Calculated properties

Compound, Space group, System, Functional, Remark, Result
Hf2Co3Sn2, R3m, -, r2SCAN meta-GGA, -, volume 16.5 Å³/atom
Cr3RuRh4, I4/mmm, 99Ru Mössbauer spectroscopy, r2SCAN meta-GGA, -, isomer shift against Ru metal (Ru) 0.02 mm/s; quadrupole coupling (Ru) -0.11 mm/s; field gradient Vzz (Ru) -1.41 ×10²¹ V/m²; field gradient's asymmetry (Ru) 0.00
TiCr2Pt9, P4/mmm, -, r2SCAN meta-GGA, "metallic, and in good metals electrons carry most of the heat", bulk over shear modulus 2.47; longitudinal sound speed 4.60 km/s; transverse sound speed 2.36 km/s; mean sound speed 2.64 km/s; Debye temperature 320 K; minimum lattice thermal conductivity 0.86 W/(m K)
LiVO(PO4)·2H2O, Cmce, -, r²SCAN+U, -, site moments (V) 0.71 μB